Computed values

cubic aluminum arsenide (AlAs) (F4̄3m, No. 216), B on Al's site at the Al core of the 30° Shockley partial, Burgers vector 1/6⟨112⟩, line along ⟨110⟩, glide plane (111), core structure: glide set, with its core atoms paired along the line, one defect per 16.1 Å of line
functional: r2SCAN
remark: this method missed its lab check in Si
binding energy to the dislocation (positive if they attract, Fermi level 0.69 eV above the valence band): 0.75 eV
binding energy to the dislocation (positive if they attract, Fermi level 1.4 eV above the valence band): 0.74 eV

SiC (P63mc), interstitial F at the C core of the basal 30° Shockley partial, 4H polytype, Burgers vector 1/3⟨1-100⟩, line along ⟨11-20⟩, glide plane (0001), core structure: glide set, with its core atoms paired along the line, one defect per 12.3 Å of line
functional: HSE06 on r²SCAN geometries
remark: the same calculation in r2SCAN missed its lab check in Si
binding energy to the dislocation (positive if they attract, charge -1): 3.58 eV
binding energy to the dislocation (positive if they attract, charge +1): 3.33 eV

cubic Si (Fd3̄m, No. 227), interstitial Be at the perfect screw dislocation, Burgers vector 1/2⟨110⟩, line along ⟨110⟩, core structure: glide set, reconstructed with a double period, one defect per 15.4 Å of line
functional: HSE06 on r²SCAN geometries
remark: the same calculation in r2SCAN missed its lab check; the clean core has a lower form, which was corrected for
binding energy to the dislocation (positive if they attract, Fermi level 0.22 eV above the valence band): 0.63 eV
binding energy to the dislocation (positive if they attract, Fermi level 0.95 eV above the valence band): 1.30 eV

cubic gallium antimonide (GaSb) (F4̄3m, No. 216), O on Sb's site at the Ga core of the 90° Shockley partial, Burgers vector 1/6⟨112⟩, line along ⟨110⟩, glide plane (111), core structure: glide set, with the double-period reconstruction, one defect per 17.3 Å of line
functional: r2SCAN
remark: this method missed its lab check in Si
binding energy to the dislocation (positive if they attract, charge 0): 1.15 eV

GaN (P63mc), interstitial H at the perfect basal screw dislocation, Burgers vector 1/3⟨11-20⟩, line along ⟨11-20⟩, core structure: shuffle set, in the middle of a six-membered ring, one defect per 12.7 Å of line
functional: r2SCAN
remark: this method missed its lab check in Si
binding energy to the dislocation (positive if they attract, Fermi level 0.16 eV above the valence band): 1.55 eV
binding energy to the dislocation (positive if they attract, Fermi level 2.15 eV above the valence band): 2.00 eV

cubic gallium arsenide (GaAs) (F4̄3m, No. 216), interstitial Ni at the Ga core of the Lomer edge dislocation, Burgers vector 1/2⟨110⟩, line along ⟨110⟩, glide plane (001), core structure: 5/7 ring, one defect per 16.0 Å of line
functional: HSE06 on r²SCAN geometries
remark: the same calculation in r2SCAN missed its lab check in Si; may be much too strong, as the cell's other dislocations add to the shear; the crystal between the cell's cores is strongly sheared
binding energy to the dislocation (positive if they attract, charge 0): 0.57 eV

InP (F-43m), interstitial H at the P core of the 30° Shockley partial, Burgers vector 1/6⟨112⟩, line along ⟨110⟩, glide plane (111), core structure: glide set, with its core atoms paired along the line, one defect per 16.7 Å of line
functional: HSE06 on r²SCAN geometries
remark: the same calculation in r2SCAN missed its lab check in Si; includes the potential of a charged line, which depends on the cell
binding energy to the dislocation (positive if they attract, Fermi level at mid-gap, charge -1 at the core and +1 in the bulk): 0.68 eV
binding energy to the dislocation (positive if they attract, charge +1): 0.28 eV
binding energy to the dislocation (positive if they attract, charge -1): 1.98 eV

cubic Ag (Fm3̄m, No. 225), Sb on Ag's site at the 1/2⟨110⟩ edge dislocation, b = 1/2⟨110⟩, line direction ⟨112⟩, slip plane (111), defect spacing of 9.9 Å along the line
functional: RPBE on PBEsol geometries
remark: the same calculation in r2SCAN missed its lab check
binding energy to the dislocation (positive if they attract): 0.17 eV

Nb (Im-3m), Cu on Nb's site at the 1/2⟨111⟩ edge dislocation, Burgers vector 1/2⟨111⟩, line along ⟨112⟩, glide plane (110), one defect per 8.0 Å of line
functional: PBEsol
remark: the same calculation in r2SCAN missed its lab check in other metals
binding energy to the dislocation (positive if they attract): 0.58 eV

hexagonal zinc oxide (ZnO) (P6₃mc, No. 186), Cu on Zn's site at the threading screw (c-type) dislocation, screw dislocation, b = [0001], line parallel to b, lowest-energy core configuration found, 1 defect per 10.4 Å of dislocation length
functional: HSE06 on r²SCAN geometries
remark: the same calculation in r2SCAN missed its lab check in Si
binding energy to the dislocation (positive if they attract, charge 0): 1.23 eV
binding energy to the dislocation (positive if they attract, charge +1): 2.12 eV

cubic BP (F4̄3m, No. 216), Ga on P's site at the P core of the 30° Shockley partial, Burgers vector 1/6⟨112⟩, line along ⟨110⟩, glide plane (111), core structure: glide set, with its core atoms paired along the line, one defect per 12.8 Å of line
functional: r2SCAN
remark: this method missed its lab check in Si; includes the potential of a charged line, which depends on the cell
binding energy to the dislocation (positive if they attract, Fermi level 0.15 eV above the valence band): 1.22 eV
binding energy to the dislocation (positive if they attract, Fermi level 1.15 eV above the valence band): 1.89 eV

cubic Ta (Im3̄m, No. 229), Ag on Ta's site at the ⟨100⟩ edge dislocation, b = ⟨100⟩, ξ ∥ ⟨011⟩, (011) glide plane, defect repeated periodically every 9.3 Å along the line
functional: PBEsol
remark: the same calculation in r2SCAN missed its lab check
binding energy to the dislocation (positive if they attract): 0.62 eV

AlN (P63mc), Ti on Al's site at the threading mixed (a+c) dislocation, Burgers vector 1/3⟨11-23⟩, line along [0001], glide plane (1-100), lowest core structure found, one defect per 10.0 Å of line
functional: r2SCAN
remark: this method missed its lab check in Si; may not be converged with the cell's size
binding energy to the dislocation (positive if they attract, charge +1): 1.07 eV
binding energy to the dislocation (positive if they attract, charge 0): 1.66 eV
binding energy to the dislocation (positive if they attract, charge -1): 2.94 eV

cubic BAs (F4̄3m, No. 216), interstitial Li at the B core of the 30° Shockley partial, Burgers vector 1/6⟨112⟩, line along ⟨110⟩, glide plane (111), core structure: glide set, with its core atoms paired along the line, one defect per 13.5 Å of line
functional: r2SCAN
remark: this method missed its lab check in Si; includes the potential of a charged line, which depends on the cell
binding energy to the dislocation (positive if they attract, Fermi level 0.11 eV above the valence band): 1.02 eV
binding energy to the dislocation (positive if they attract, Fermi level 0.7 eV above the valence band): 1.02 eV

cubic zinc sulfide (ZnS) (F4̄3m, No. 216), S on Zn's site at the Zn core of the 30° Shockley partial, Burgers vector 1/6⟨112⟩, line along ⟨110⟩, glide plane (111), core structure: glide set, unreconstructed, one defect per 15.2 Å of line
functional: HSE06 on r²SCAN geometries
remark: the same calculation in r2SCAN missed its lab check in Si; includes the potential of a charged line, which depends on the cell
binding energy to the dislocation (positive if they attract, Fermi level at mid-gap, charge -2 at the core and 0 in the bulk): 2.56 eV
binding energy to the dislocation (positive if they attract, charge -1): 2.42 eV
binding energy to the dislocation (positive if they attract, charge -2): 3.41 eV

GaP (F-43m), S on P's site at the Ga core of the 30° Shockley partial, Burgers vector 1/6⟨112⟩, line along ⟨110⟩, glide plane (111), core structure: glide set, with its core atoms paired along the line, one defect per 15.4 Å of line
functional: r2SCAN
remark: this method missed its lab check in Si; includes the potential of a charged line, which depends on the cell
binding energy to the dislocation (positive if they attract, Fermi level 0.42 eV above the valence band): 0.41 eV
binding energy to the dislocation (positive if they attract, Fermi level 1.47 eV above the valence band): 0.41 eV